r2SCAN meta-GGA predicts that Ca1 Rh4 Th1 (F-43m) has an atomic volume of 18 Å³/atom.

r2SCAN meta-GGA gives Ru2 Y1 Zr1(114) (P4/mmm) a work function of 3.4 eV.

r2SCAN meta-GGA predicts that Rh2 Si2 Zr1(103) (I4/mmm) has a surface energy of 1.9 J/m².

PET-MAD gives Al1 Si1 Zr2(001) (Amm2) an E_ads(CO, molecular) (MLIP energies and geometries) of -2.07 eV.

r2SCAN meta-GGA gives Sc1 Ti63 (Fmm2) a ΔEf of 0.0 eV atom⁻¹.

G0W0 with spin-orbit coupling predicts that B2 Ca1 O6 Sn1 (R-3) has a theoretical band gap of 7.0 eV.

r2SCAN meta-GGA gives Ag1 Ho1 Te2 (P-421m) a bulk modulus B0 of 47 GPa.

HSE06 hybrid DFT predicts that O6 Sc1 Sm3 (R-3) (remark: 4f levels left out) has a theoretical band gap of 5.9 eV.

RPBE gives Fe3 Sn4(20-1) (C2/m) an adsorption energy of atomic oxygen at the GGA-RPBE level of 0.32 eV, an adsorption energy of atomic carbon at the GGA-RPBE level of 2.65 eV and a DFT-RPBE ΔΔE_ads(C − O) of 2.34 eV.

r2SCAN+rVV10 predicts that Bi7 Ge8 Nb1 Te20 (Cm) has a mass per unit volume of 7.01 g cm⁻³, an energy above the convex hull of competing phases of 73 meV atom⁻¹ and a cohesive energy of 3.13 eV atom⁻¹.

r2SCAN meta-GGA gives La5Ir2Hg2 (Cmce) a mean formation energy of a set of vacancies of 0.78 eV.

r2SCANh predicts that ordered MgSn0.5Ge0.5P2 (I-4) has a magnetic moment per atom of 0.0 μ_B/atom.

RPBE gives Au6 Li1 Zn2(301) (P42/mnm) an adsorption energy of atomic hydrogen at the GGA-RPBE level of 0.25 eV.

r2SCAN meta-GGA gives Ni1 Sc1 Si1(101) (Pnma) (no spin) a surface energy of 1.5 J/m².

r2SCAN+rVV10 predicts that NaInS2 (R-3m) has a ΔEf of -1.1 eV atom⁻¹.

HSE06 hybrid DFT gives In1 Lu23 O48 Sr12 (Cm) a theoretical band gap of 4.8 eV.